Simulation summary

formula & space group & method & formation energy from the elements [eV/atom] & expt. \\
\hline
FeCo2Ni3Pt3 & C2 & DFT-r2SCAN & -0.1 & - \\
tetragonal Ba1 La2 Mn1 O5 & I4/mcm, No. 140 & r2SCAN+U & -3.2 & - \\
tetragonal F6 Fe1 Ni2 & P4$_{2}$/mnm, No. 136 & r2SCAN+U & -2.4 & - \\
trigonal B6 C6 Na5 & P$\bar{3}$1m, No. 162 & DFT-r2SCAN & -0.1 & - \\
ReRuAl & P4mm & DFT-r2SCAN & -0.4 & - \\
triclinic Mo2 O8 Sn1 W1 & P$\bar{1}$, No. 2 & DFT-r2SCAN & -2.0 & - \\
monoclinic O5 V2 & C2, No. 5 & r2SCAN+rVV10 & -2.5 & O5 V2 (Pmmn): formation enthalpy = -1600 kJ/mol, or -2.3 eV/atom (298 K) \\
tetragonal Gd1 H2 O2 Y1 & I$\bar{4}$2d, No. 122 & DFT-r2SCAN & -2.5 & - \\
L10 PtHg & - & DFT-r2SCAN & 0.0 & - \\
orthorhombic P4 S1 Zn3 & Pna2$_{1}$, No. 33 & r2SCANh & -0.4 & - \\
TiSn3O8 & Immm & DFT-r2SCAN & -2.2 & - \\
orthorhombic Ca1 Hf2 O6 Pt1 & Cmmm, No. 65 & r2SCAN+rVV10 & -3.1 & - \\